First-principles data

We ran HSE on a nearest-neighbor P_In–P_In pair in zinc-blende indium phosphide (space group No. 216) (charge -1, spin 1/2, about C1 symmetry, nucleus: In with 4 P at 2.55 to 2.58 Å, 4.41 Å from the atom with the most spin) (remark: this charge is never the stable one; the isotropic part lacks core polarization) and found that its principal ¹¹⁵In hyperfine coupling constant of smallest magnitude is 93.5 MHz, its intermediate-magnitude principal value of the ¹¹⁵In hyperfine tensor is 96.7 MHz and its largest-magnitude principal component of the indium-115 hyperfine interaction is 119 MHz.